{"compound": "(001) surface of aminated monoclinic HfO2 with bridge-bonded NH2 (3.8 nm⁻²) and bridge-bonded OH (3.8 nm⁻²)", "system": "recoil ejection of O from the surface, oxygen at a depth of 2.63 Å from the slab's highest atom, attached through 3 O–Hf bonds, recoiling perpendicularly outward, 0 K, 1.06 nm² cell", "method": "r2SCAN meta-GGA", "remark": "not checked against measurements", "energy required to fully detach neutral O without re-optimisation of any atomic positions [eV]": 9.88}
{"compound": "Si(100)-(2×1) with NH2- and H-capped dimer ends, the NH2 ends all on one side of the row", "system": "recoil ejection of H from the surface, primary knock-on atom H, 0.89 Å deeper than the outermost atom, 1 H–Si bond to the slab, directed along the normal toward vacuum, 1.18 nm² cell, 0 K", "method": "RPBE on r2SCAN geometries", "remark": "the same calculation in r2SCAN missed its lab check on differences between elements' cohesive energies", "energy required to fully detach neutral H without re-optimisation of any atomic positions [eV]": 3.34}
{"compound": "bare β-Mo2N(001)", "system": "recoil ejection of Mo from the surface, kick along the outward normal to the Mo atom, which has 2 Mo-N bonds to the surface and lies 0.43 Å below the highest atom, 1.44 nm² cell at 0 K", "method": "r2SCAN+rVV10 on r2SCAN geometries", "remark": "not checked against measurements", "energy required to fully detach neutral Mo without re-optimisation of any atomic positions [eV]": 8.00}
{"compound": "Si0.5Ge0.5(100)-(2×1) with one H on each dimer atom, then H replaced by Cl at 1.6 per nm²", "system": "recoil ejection of Cl from the surface, chlorine at the very top of the slab, attached through 1 Cl–Si bond, recoiling perpendicularly outward, 0 K, 1.22 nm² cell", "method": "r2SCAN meta-GGA", "remark": "not checked against measurements", "energy required to fully detach neutral Cl without re-optimisation of any atomic positions [eV]": 4.16}
{"compound": "amorphous InGaZnO4 slab, bare before O was replaced by 2 F at 0.9 per nm²", "system": "recoil ejection of GaF from the surface, kick along the outward normal to the group GaF as a whole with ligands that it shared with its neighbours, which has 3 Ga-O, 1 Ga-F and 1 F-In bonds to the surface and whose Ga lies 1.48 Å below the highest atom, 1.16 nm² cell at 0 K", "method": "r2SCAN meta-GGA", "remark": "not checked against measurements; a learned potential made the glass", "neutral GaF removal energy at frozen geometry [eV]": 9.05}
{"compound": "initially bare Al(110), then modified (added O: 13.3 per nm²)", "system": "recoil ejection of O from the surface, kick along the outward normal to the O atom, which has 2 O-Al bonds to the surface and is outermost, 0.90 nm² cell at 0 K", "method": "r2SCAN meta-GGA", "remark": "this method missed its lab check on differences between elements' cohesive energies", "energy required to fully detach neutral O without re-optimisation of any atomic positions [eV]": 9.00}
{"compound": "rearranged form of amorphous Al2O3 with OH", "system": "recoil ejection of H2O from the surface, kick along the outward normal to the group H2O as a whole, which has 1 O-Al bond to the surface and whose O lies 1.98 Å below the highest atom, 1.11 nm² cell at 0 K", "method": "r2SCAN meta-GGA", "remark": "not checked against measurements; a learned potential made the glass", "neutral H2O removal energy at frozen geometry [eV]": 1.85}
{"compound": "initially bare Mo(110), then modified (added H: 10.7 per nm²)", "system": "recoil ejection of MoH from the surface, kick along the outward normal to the group MoH as a whole with ligands that it shared with its neighbours, which has 10 Mo-Mo, 2 Mo-H and 2 H-Mo bonds to the surface and whose Mo lies 1.06 Å below the highest atom, 0.84 nm² cell at 0 K", "method": "r2SCAN+rVV10 on r2SCAN geometries", "remark": "the same calculation in r2SCAN missed its lab check on differences between elements' cohesive energies", "neutral MoH removal energy at frozen geometry [eV]": 9.05}
{"compound": "initially bare Cu(110), then modified (added N: 16.7 per nm²)", "system": "recoil ejection of N from the surface, kick along the outward normal to the N atom, which has 4 N-Cu bonds to the surface and lies 0.05 Å below the highest atom, 0.72 nm² cell at 0 K", "method": "RPBE on r2SCAN geometries", "remark": "the same calculation in r2SCAN missed its lab check on differences between elements' cohesive energies", "energy required to fully detach neutral N without re-optimisation of any atomic positions [eV]": 5.09}
{"compound": "rearranged form of bare β-Ga2O3(010), then modified (O replaced by 2 Cl: 0.7 per nm²)", "system": "recoil ejection of GaCl from the surface, kick along the outward normal to the group GaCl as a whole with ligands that it shared with its neighbours, which has 3 Ga-O and 1 Cl-Ga bonds to the surface and whose Ga lies 0.93 Å below the highest atom, 1.37 nm² cell at 0 K", "method": "PBEsol on r2SCAN geometries", "remark": "not checked against measurements", "neutral GaCl removal energy at frozen geometry [eV]": 7.85}
{"compound": "reconstructed β-Si3N4(0001) surface, free of adsorbates", "system": "recoil ejection of Si from the surface, silicon at a depth of 0.61 Å from the slab's highest atom, attached through 4 Si–N bonds, recoiling perpendicularly outward, 0 K, 1.50 nm² cell", "method": "PBEsol on r2SCAN geometries", "remark": "not checked against measurements", "energy required to fully detach neutral Si without re-optimisation of any atomic positions [eV]": 15.07}
{"compound": "α-cristobalite SiO2(101), 4.9 nm⁻² F, + 4.9 nm⁻² HF", "system": "recoil ejection of HF from the surface, HF kicked as a whole along the outward surface normal, no covalent bonds to the surface, F 1.21 Å below the highest atom, 1.63 nm² cell, 0 K", "method": "r2SCAN meta-GGA", "remark": "not checked against measurements", "neutral HF removal energy at frozen geometry [eV]": 1.10}